Simulation summary

Q: What does HSE06 on r2SCAN geometries give for an O atom (bonded to 1 Ga and 2 Zn; 3.28 Å from the defect) at an O vacancy holding one H (charge +1; as H on metal; the missing O was bonded to 1 Ga and 3 Zn; nearest metals Zn at 1.7 Å, Zn at 2.0 Å, Ga at 2.1 Å, Zn at 2.9 Å and Ga at 3.4 Å) in amorphous Ga-Zn oxide (Ga:Zn = 1:1) (remark: such values missed their lab check; a learned potential made the glass)?
A: The C_Q(¹⁷O) is 4.63 MHz.

Task: estimate the r2SCAN with semicore states result for an O atom (bonded to 2 In and 2 Zn at 2.00 to 2.34 Å) in non-crystalline In–Ga–Zn oxide with [In]:[Ga]:[Zn] = 5:1:6 (defect-free, melt-quenched sample 6) (remark: such values missed their lab check; a learned potential made the glass; the sign means little, as η is near 1).
Answer: C_Q(¹⁷O) -2.68 MHz

Q: What does DFT-r2SCAN give for an O atom (bonded to 3 In; 3.00 Å from the defect) at an O vacancy (charge +2; the missing O was bonded to 3 In and 1 Ga; nearest metals In at 2.4 Å, In at 2.4 Å, Ga at 2.5 Å, In at 2.6 Å and Ga at 3.1 Å) in amorphous In-Ga oxide (In:Ga = 1:1) (remark: such values missed their lab check; a learned potential made the glass; includes a lasting rearrangement of the glass)?
A: The C_Q(¹⁷O) is 5.54 MHz and the EFG asymmetry parameter η is 0.28.

Task: estimate the LAK on r2SCAN geometries result for an O atom (bonded to 1 Ga and 3 Zn at 1.87 to 2.10 Å) in non-crystalline Ga-Zn oxide of metal composition Ga:Zn = 1:2 (defect-free, melt-quenched sample 7) (remark: such values missed their lab check; a learned potential made the glass).
Answer: C_Q(¹⁷O) -2.52 MHz

Task: estimate the LAK on r2SCAN geometries result for an O atom (of a hydroxyl; neighbours Ga at 1.93 Å (which has 4 O), Zn at 2.18 Å (3 O), Ga at 2.23 Å (5 O); H at 1.008 Å; 1.01 Å from the defect) at interstitial H (charge -1; as a hydroxyl; nearest metals Ga at 2.4 Å, Ga at 2.6 Å, Zn at 2.6 Å, Ga at 2.7 Å and Zn at 2.9 Å) in non-crystalline Ga-Zn oxide of metal composition Ga:Zn = 5:1 (remark: such values missed their lab check; a learned potential made the glass; metals trap two of the electrons; includes a lasting rearrangement of the glass).
Answer: C_Q(¹⁷O) -4.06 MHz and EFG asymmetry parameter η 0.34

Q: What does DFT-r2SCAN give for an O atom (bonded to 1 Ga and 2 Zn; 2.83 Å from the defect) at an O vacancy holding one H (charge -1; as H on metal; the missing O was bonded to 4 Zn; nearest metals Zn at 1.9 Å, Zn at 2.0 Å, Zn at 2.1 Å, Zn at 2.2 Å and Zn at 3.4 Å) in non-crystalline Ga-Zn oxide of metal composition Ga:Zn = 1:5 (remark: such values missed their lab check; a learned potential made the glass; it may ionize in a larger cell; metals trap two of the electrons, and in HSE06 such forms are almost never as stable as charge +1)?
A: The C_Q(¹⁷O) is 4.50 MHz and the EFG asymmetry parameter η is 0.82.

Task: estimate the r2SCAN with semicore states result for an O atom (bonded to 2 In and 1 Ga at 1.80 to 2.15 Å) in non-crystalline In-Ga oxide of metal composition In:Ga = 1:5 (defect-free, melt-quenched sample 3) (remark: such values missed their lab check; a learned potential made the glass).
Answer: C_Q(¹⁷O) 5.14 MHz

Task: estimate the HSE06 on r2SCAN geometries result for an O atom (bonded to 2 In and 1 Ga; 1.75 Å from the defect) at interstitial H (charge -1; as a hydroxyl; nearest metals In at 2.5 Å, In at 2.7 Å, In at 2.7 Å, In at 2.7 Å and In at 2.8 Å) in non-crystalline In-Ga oxide of metal composition In:Ga = 2:1 (remark: such values missed their lab check; a learned potential made the glass; metals trap two of the electrons, and in HSE06 such forms are almost never as stable as charge +1; includes a lasting rearrangement of the glass).
Answer: C_Q(¹⁷O) 4.52 MHz

Task: estimate the LAK on r2SCAN geometries result for an O atom (bonded to 2 In and 2 Zn; 2.75 Å from the defect) at an O vacancy with one H 2.2 Å away (charge -1; as H on metal; the missing O was bonded to 1 In, 1 Ga and 2 Zn; the metals nearest to the vacant site are Ga at 1.7 Å, Zn at 1.8 Å, Zn at 2.3 Å, In at 2.4 Å and Zn at 2.9 Å) in amorphous InGaZnO4 (cooled at 3 K/ps) (remark: such values missed their lab check; a learned potential made the glass; metals trap two of the electrons, and in HSE06 such forms are almost never as stable as charge +1; the sign means little, as η is near 1).
Answer: C_Q(¹⁷O) -1.66 MHz

Task: estimate the LAK on r2SCAN geometries result for an O atom (bonded to 1 In and 3 Zn; 3.59 Å from the defect) at an O vacancy holding two H (charge +2; as one H on metal and a hydroxyl; the missing O was bonded to 4 Zn; nearest metals Zn at 1.9 Å, Zn at 2.0 Å, Zn at 2.2 Å, Zn at 2.4 Å and Zn at 2.7 Å) in non-crystalline In-Zn oxide of metal composition In:Zn = 1:5 (remark: such values missed their lab check; a learned potential made the glass).
Answer: C_Q(¹⁷O) 4.83 MHz

Q: What does HSE06 on r2SCAN geometries give for an O atom (bonded to 2 In and 1 Zn; 3.96 Å from the defect) at interstitial H (charge -1; as a hydroxyl; nearest metals Zn at 2.5 Å, Zn at 2.5 Å, Zn at 2.7 Å, Ga at 2.8 Å and In at 3.1 Å) in non-crystalline In–Ga–Zn oxide with [In]:[Ga]:[Zn] = 1:1:2 (remark: such values missed their lab check; a learned potential made the glass; it may ionize in a larger cell; metals trap two of the electrons, and in HSE06 such forms are almost never as stable as charge +1; includes a lasting rearrangement of the glass)?
A: The C_Q(¹⁷O) is 4.09 MHz.

Task: estimate the HSE06 on r2SCAN geometries result for an O atom (bonded to 3 In; 2.53 Å from the defect) at an O vacancy (charge +2; the missing O was bonded to 2 In and 2 Zn; nearest metals Zn at 2.1 Å, Zn at 2.2 Å, In at 2.3 Å, In at 2.8 Å and In at 3.3 Å) in non-crystalline In-Zn oxide of metal composition In:Zn = 1:1 (remark: such values missed their lab check; a learned potential made the glass).
Answer: C_Q(¹⁷O) 4.33 MHz

Task: estimate the HSE06 on r2SCAN geometries result for an O atom (bonded to 3 In and 1 Ga; 2.64 Å from the defect) at interstitial H (charge +1; as a hydroxyl; nearest metals Ga at 2.5 Å, In at 2.6 Å, Ga at 2.6 Å, In at 2.7 Å and In at 2.8 Å) in amorphous In-Ga-Zn oxide (In:Ga:Zn = 3:2:1) (remark: such values missed their lab check; a learned potential made the glass).
Answer: C_Q(¹⁷O) 2.65 MHz

Q: What does HSE06 on r2SCAN geometries give for an O atom (bonded to 2 In and 1 Zn; 3.21 Å from the defect) at an O vacancy (charge +2; the missing O was bonded to 3 In; nearest metals In at 2.3 Å, In at 2.5 Å, In at 3.0 Å, In at 3.6 Å and In at 3.7 Å) in amorphous In-Zn oxide (In:Zn = 5:1) (remark: such values missed their lab check; a learned potential made the glass; includes a lasting rearrangement of the glass)?
A: The C_Q(¹⁷O) is 4.03 MHz.

Q: What does DFT-r2SCAN give for an O atom (bonded to 2 Ga and 1 Zn; 3.17 Å from the defect) at an O vacancy (charge 0; the missing O was bonded to 2 Ga and 1 Zn; nearest metals Ga at 1.4 Å, Ga at 1.7 Å, Zn at 2.3 Å, Ga at 3.1 Å and Ga at 3.1 Å) in non-crystalline Ga-Zn oxide of metal composition Ga:Zn = 2:1 (remark: such values missed their lab check; a learned potential made the glass)?
A: The C_Q(¹⁷O) is 4.94 MHz and the EFG asymmetry parameter η is 0.33.

Task: estimate the DFT-r2SCAN result for an O atom (bonded to 1 In, 1 Ga and 1 Zn; 3.05 Å from the defect) at an O vacancy holding one H (charge -1; as H on metal; the missing O was bonded to 1 In, 2 Ga and 1 Zn; nearest metals In at 1.6 Å, Ga at 2.0 Å, Ga at 2.1 Å, Zn at 2.7 Å and Ga at 3.5 Å) in non-crystalline In–Ga–Zn oxide with [In]:[Ga]:[Zn] = 2:3:1 (remark: such values missed their lab check; a learned potential made the glass; it may ionize in a larger cell; metals trap two of the electrons, and in HSE06 such forms are almost never as stable as charge +1).
Answer: C_Q(¹⁷O) 4.61 MHz and EFG asymmetry parameter η 0.10

Task: estimate the LAK on r2SCAN geometries result for an O atom (neighbours Ga at 1.86 Å (which has 4 O), In at 2.09 Å (5 O), In at 2.22 Å (5 O); 2.57 Å from the defect) at an O vacancy (charge 0; the missing O was bonded to 3 In and 1 Ga; nearest metals Ga at 1.6 Å, In at 2.0 Å, In at 2.3 Å, In at 2.7 Å and Ga at 3.4 Å) in non-crystalline In-Ga oxide of metal composition In:Ga = 3:1 (remark: such values missed their lab check; a learned potential made the glass; it may ionize in a larger cell).
Answer: C_Q(¹⁷O) 4.77 MHz and EFG asymmetry parameter η 0.51

Q: What does DFT-r2SCAN give for an O atom (bonded to 1 In and 2 Ga; 2.91 Å from the defect) at an O vacancy with one H 3.4 Å away (charge +1; as H on metal; the missing O was bonded to 1 In and 3 Ga; the metals nearest to the vacant site are Ga at 1.8 Å, Ga at 2.0 Å, Ga at 2.2 Å, In at 2.7 Å and Ga at 3.3 Å) in non-crystalline In-Ga oxide of metal composition In:Ga = 1:2 (remark: such values missed their lab check; a learned potential made the glass)?
A: The C_Q(¹⁷O) is 6.26 MHz and the EFG asymmetry parameter η is 0.25.

Q: What does LAK on r2SCAN geometries give for an O atom (bonded to 4 In; 2.65 Å from the defect) at an O vacancy with one H 3.5 Å away (charge -1; as H on metal; the missing O was bonded to 2 In and 1 Ga; the metals nearest to the vacant site are In at 1.7 Å, In at 1.8 Å, In at 2.1 Å, In at 3.0 Å and In at 3.6 Å) in non-crystalline In–Ga–Zn oxide with [In]:[Ga]:[Zn] = 4:1:1 (remark: such values missed their lab check; a learned potential made the glass; it may ionize in a larger cell; metals trap two of the electrons, and in HSE06 such forms are almost never as stable as charge +1)?
A: The C_Q(¹⁷O) is 1.79 MHz.

Task: estimate the LAK on r2SCAN geometries result for an O atom (bonded to 4 In; 3.37 Å from the defect) at an O vacancy (charge +2; the missing O was bonded to 3 In; nearest metals In at 2.3 Å, In at 2.4 Å, In at 2.5 Å, Zn at 3.2 Å and In at 3.4 Å) in amorphous In-Ga-Zn oxide (In:Ga:Zn = 2:1:2) (remark: such values missed their lab check; a learned potential made the glass; includes a lasting rearrangement of the glass).
Answer: C_Q(¹⁷O) -2.03 MHz

Task: estimate the DFT-r2SCAN result for an O atom (bonded to 2 In and 2 Zn; 3.85 Å from the defect) at interstitial H (charge +1; as a hydroxyl; nearest metals Zn at 2.4 Å, In at 2.6 Å, In at 2.7 Å, In at 2.7 Å and Zn at 3.0 Å) in non-crystalline In-Zn oxide of metal composition In:Zn = 2:1 (remark: such values missed their lab check; a learned potential made the glass; includes a lasting rearrangement of the glass).
Answer: C_Q(¹⁷O) -3.15 MHz and EFG asymmetry parameter η 0.41

Q: What does r2SCAN with semicore states give for an O atom (bonded to 1 In and 2 Ga at 1.84 to 2.06 Å) in amorphous In-Ga-Zn oxide (In:Ga:Zn = 1:2:1) (defect-free, quenched sample 8) (remark: such values missed their lab check; a learned potential made the glass)?
A: The C_Q(¹⁷O) is 5.06 MHz.

Task: estimate the LAK on r2SCAN geometries result for an O atom (bonded to 2 Ga and 1 Zn; 2.64 Å from the defect) at an O vacancy with one H 3.8 Å away (charge -1; as H on metal; the missing O was bonded to 3 Ga; the metals nearest to the vacant site are Ga at 1.4 Å, In at 2.1 Å, Zn at 2.4 Å, Ga at 3.3 Å and Ga at 3.4 Å) in non-crystalline In–Ga–Zn oxide with [In]:[Ga]:[Zn] = 1:3:2 (remark: such values missed their lab check; a learned potential made the glass; metals trap two of the electrons, and in HSE06 such forms are almost never as stable as charge +1).
Answer: C_Q(¹⁷O) 4.38 MHz

Task: estimate the LAK on r2SCAN geometries result for an O atom (bonded to 3 In and 1 Ga; 3.81 Å from the defect) at interstitial H (charge -1; as H on metal; nearest metals In at 1.9 Å, In at 2.1 Å, Ga at 2.3 Å, Ga at 2.6 Å and In at 2.8 Å) in amorphous In-Ga-Zn oxide (In:Ga:Zn = 10:1:1) (remark: such values missed their lab check; a learned potential made the glass; usually not the lowest form at this charge).
Answer: C_Q(¹⁷O) -2.18 MHz

Q: What does LAK on r2SCAN geometries give for an O atom (bonded to 3 Ga; to 2 Ga without the defect; 2.75 Å from the defect) at interstitial H (charge -1; as H on metal; nearest metals Ga at 1.5 Å, Ga at 2.6 Å, Ga at 3.4 Å, Ga at 3.4 Å and Ga at 3.5 Å) in glassy Ga2O3 (remark: such values missed their lab check; a learned potential made the glass; usually not the lowest form at this charge)?
A: The C_Q(¹⁷O) is 4.16 MHz.

Task: estimate the DFT-r2SCAN result for an O atom (bonded to 2 In and 1 Ga; 3.26 Å from the defect) at interstitial H (charge +1; as a hydroxyl; nearest metals Ga at 2.4 Å, Ga at 2.4 Å, Ga at 2.8 Å, Zn at 3.0 Å and Ga at 3.1 Å) in non-crystalline In–Ga–Zn oxide with [In]:[Ga]:[Zn] = 1:4:1 (remark: such values missed their lab check; a learned potential made the glass).
Answer: C_Q(¹⁷O) 6.55 MHz and EFG asymmetry parameter η 0.57

Q: What does HSE06 on r2SCAN geometries give for an O atom (bonded to 1 In and 2 Zn; 2.95 Å from the defect) at an O vacancy with one H 2.7 Å away (charge -1; as H on metal; the missing O was bonded to 2 In and 1 Ga; the metals nearest to the vacant site are In at 1.5 Å, Ga at 1.7 Å, In at 2.9 Å, Zn at 3.2 Å and In at 3.3 Å) in non-crystalline In–Ga–Zn oxide with [In]:[Ga]:[Zn] = 3:1:1 (remark: such values missed their lab check; a learned potential made the glass; metals trap two of the electrons, and in HSE06 such forms are almost never as stable as charge +1; includes a lasting rearrangement of the glass)?
A: The C_Q(¹⁷O) is 5.70 MHz.

Task: estimate the r2SCAN with semicore states result for an O atom (bonded to 1 In and 3 Zn at 1.95 to 2.08 Å) (the higher in coupling of 2 such) in non-crystalline In-Zn oxide of metal composition In:Zn = 1:3 (defect-free, melt-quenched sample 5) (remark: such values missed their lab check; a learned potential made the glass).
Answer: C_Q(¹⁷O) 2.12 MHz

Task: estimate the LAK on r2SCAN geometries result for an O atom (bonded to 2 In and 2 Zn; 3.18 Å from the defect) at interstitial H (charge +1; as a hydroxyl; nearest metals Zn at 2.4 Å, Zn at 2.4 Å, Zn at 2.5 Å, In at 2.8 Å and Ga at 2.8 Å) in amorphous In-Ga-Zn oxide (In:Ga:Zn = 1:3:6) (remark: such values missed their lab check; a learned potential made the glass; includes a lasting rearrangement of the glass).
Answer: C_Q(¹⁷O) -3.09 MHz